Computed values

Mg1 Se2 Zn1 (space group P-4m2) / r2SCAN+rVV10 / theoretical minimum direct band gap: 2.43 eV
Cu2ZnSiSe3S (space group Cm) / HSE / theoretical minimum direct band gap: 1.78 eV / theoretical electronic band gap Eg with SOC included: 1.75 eV
K3Ag3Bi2 (space group R-3m) / HSE / theoretical minimum direct band gap: 1.49 eV
Al1 As1 Se1 Zn1 (space group Pmm2) / r²SCAN / theoretical minimum direct band gap: 1.56 eV
Br1 H3 Li4 O3 (space group P2_1/m) / HSE / theoretical minimum direct band gap: 6.12 eV / crystallographic density Dx: 1.96 g cm⁻³ / energy relative to the most stable decomposition products: -20 meV per atom; vs observed: Br1 H3 Li4 O3 (phase not stated): density = 1.85 g/cm³ (solid close to the peritectic temperature of 289 C)
chalcopyrite CuGaS2 / HSE / theoretical minimum direct band gap: 2.15 eV / theoretical electronic band gap Eg with SOC included: 2.14 eV; vs observed: band gap = 2.46 eV (single crystal, 110 K, direct, A transition, E parallel c, stoichiometric yellow crystal, reflection), band gap = 2.53 eV (chalcopyrite, 298 K, direct)
C40 MoSi2 / HSE / theoretical minimum direct band gap: 1.11 eV
Ca1 H3 Rb1 (space group Pm-3m) / HSE / theoretical minimum direct band gap: 4.46 eV
K1 O3 Sb1 (space group R-3) / r²SCAN / theoretical minimum direct band gap: 3.80 eV
Fe1 Mn1 O6 Y2 (space group P2_1/c) / HSEsol / theoretical minimum direct band gap: 2.31 eV / crystallographic density Dx: 5.85 g cm⁻³ / energy relative to the most stable decomposition products: 18 meV per atom
YHfF7 (space group P21) / HSE / theoretical minimum direct band gap: 9.19 eV
YAgHg2F8 (space group I422) / HSE / theoretical minimum direct band gap: 2.52 eV
Al3 Fe1 O8 Sr2 (space group P2_1) / HSE / theoretical minimum direct band gap: 4.81 eV
Ga1 O3 Si1 (space group P-31m) / HSE / theoretical minimum direct band gap: 5.52 eV
Co1 Cr1 O4 (space group Cmcm) / HSE / theoretical minimum direct band gap: 2.73 eV / crystallographic density Dx: 4.02 g cm⁻³ / energy relative to the most stable decomposition products: 80 meV per atom; vs observed: Co1 Cr1 O4 (phase not stated): density = 4 g/cm³ (298 K)
Al2 As3 In1 (space group Cc) / HSE / theoretical minimum direct band gap: 2.04 eV